First-principles data

SnZnNa2S4 (I-4, no. 82)
functional: DD-r2SCANH with spin-orbit coupling
computed E_gap: 3.97 eV
experiment: band gap = 3.1 eV (tetragonal)

MnHf2Si2(2 0 -1) slab (C2/m, no. 12)
functional: r²SCAN
surface energy γ: 1.93 J m⁻²

SnMgAsP (I212121, no. 24), B_Sn center
functional: r2SCAN+rVV10, against HSE06's band edges
donor ionization energy: 1.41 eV
energy of the defect's acceptor level (E_VBM = 0): 0.30 eV
energy separation between the deepest defect level and the nearest band edge: 0.30 eV

YMgZn (P-62m), (30-31) surface
functional: r²SCAN
work function φ: 3.50 eV

Hf2ZnN (P63/mmc)
functional: r²SCAN
ρ: 11.67 g/cc
decomposition energy ΔEd (compound minus competing phases): 96 meV atom⁻¹
E_coh: 5.79 eV per atom
D(EF): 0.37 per eV per atom

TiGd2O5 (Pnma, no. 62), C_i center
functional: r²SCAN
remark: with one O atom pushed out of its site
binding energy for single-C insertion: -4.78 eV
lattice volume expansion due to a single carbon interstitial: 8.6 Å3

ZnPt5As(0 0 1) slab (P4/mmm, no. 123)
functional: r²SCAN
work function φ: 5.26 eV

Sb2TeS2 (R3m, no. 160)
functional: the study of doping limits (r2SCAN+rVV10, against HSE06's band edges)
EC − EF at the n-type doping limit: 0.51 eV
p-type doping limit above the VBM: 0.42 eV
doping limit (lesser of n-type and p-type): 0.42 eV